First-principles data

| crystal | case | theory | remark | log10 of the rate coefficient in s⁻¹ for crossing the barrier out of the adsorbed state at 100 °C | log10 of the rate coefficient in s⁻¹ for crossing the barrier out of the adsorbed state at 200 °C | log10 of the rate coefficient in s⁻¹ for crossing the barrier out of the adsorbed state at 300 °C | log10 of the rate coefficient in s⁻¹ for crossing the barrier out of the adsorbed state at 400 °C |
|---|---|---|---|---|---|---|---|
| α-cristobalite SiO2(101) with 4.9 Q3 silanols (single Si-OH) per nm² | reaction O-Ni(iPr-amd)* + H2O + H2O → O-Ni(OH)* + HiPr-amd + H2O (co-reactant's ligand exchange; following O-H* + Ni(iPr-amd)2 → O-Ni(iPr-amd)* + HiPr-amd; the grafted Ni is bonded to one O and one OH of the surface; iPr-amd = N,N'-diisopropylacetamidinato), A = 1.63 nm² per surface cell | transition-state theory on rev-vdW-DF2//r2SCAN+rVV10 | r2SCAN+rVV10 missed its lab check on barriers; a higher saddle may lie on the way; a spin crossing wasn't calculated; the products lie above the transition state; the reference surface isn't in its lowest form; the reference surface relaxed to a lower form | -1.3 | 1.8 | 3.8 | 5.2 |